Calculated properties

compound & system & method & remark & result \\
\hline
gas-phase ion-pair formation e⁻ + Ni(OH)(dmap) → Ni(dmap)⁺ + OH⁻ + e⁻ & dmap: 1-dimethylamino-2-propoxo & PBE0-D3(BJ)//ωB97X-D3(BJ) & not checked against measurements & thermodynamic threshold energy at 0 K 8.83 eV \\
cyclo[CH(SiI)CHCHCHCH]* -> (Cp)* + SiI* on Si-terminated Mo$_{5}$Si$_{3}$(110) & - & harmonic transition-state theory on RPBE//rev-vdW-DF2 & a bond is so stretched that an adsorbate may be little more than its pieces; the barrier may be far too high, as the path may not begin at the reactant's lowest pose & log10 k$_{f}$(200 °C) in s⁻¹ 9.7; log10 k$_{f}$(300 °C) in s⁻¹ 10.5; log10 k$_{f}$(400 °C) in s⁻¹ 11.0 \\
p(2×2)-O/Ir(111) (0.25 ML, fcc hollow) & F atom (bonded to Ti, and to Ir of the surface; F-Ti 2.08 Å, F-surface Ir 2.06 Å) of intact adsorbed TiF4, surface coverage 0.98 nm⁻² & r²SCAN ΔSCF on r²SCAN+rVV10 geometries & not checked against measurements; partly dissociated, with a bond stretched by over 18%; a bond of the surface opens & F 1s BE shift (after adding the work function of the surface without adsorbates, reference: F attached to Ti in TiF$_{4}$ vapor) -3.94 eV; F 1s BE shift, initial-state part (adsorbate-free surface WF added, reference: F bonded to Ti in gas-phase TiF$_{4}$) -0.93 eV; electronic relaxation part of the work-function-corrected fluorine 1s XPS shift vs. F attached to Ti in TiF$_{4}$ vapour (Φ of the adsorbate-free surface added) -3.01 eV \\
amorphous silicon oxycarbide with 9% C and no H (modelled as Si42C10O64) & reaction Si-C + HBr → Si-Br + H-C of one molecule with one Si-C bond, at one 1.97 Å bond picked for a low transition state, with the attacked Si bonded to 2 O and 2 C, and the leaving C to 4 Si at angles of 84°, 104° and 129° to the bond & rev-vdW-DF2 on r²SCAN+rVV10 geometries & not checked against measurements; the glass is a bond-switching model & insertion energy of the intact molecule from the gas phase to a site beside the bond in the empty glass -0.21 eV \\